Calculated properties

1. low-cristobalite SiO2(101) (single-silanol coverage: 4.9 nm⁻²), band of the antisymmetric Si-C stretch of CH3 bonded to Si (mixed with the rock of CH3 bonded to Si; one mode per cell) at the reacting site before the step O-SiMe3* + InMe3 → O-InMe2* + SiMe4 (earlier: SiMe3(NMe2) binds at O-H and loses NMe2 as HNMe2), 1.6 nm² cell: GGA-PBEsol (remark: such values missed their lab check in r2SCAN+rVV10; less sure, as it couples to atoms that were held) harmonic wavenumber 670 cm-1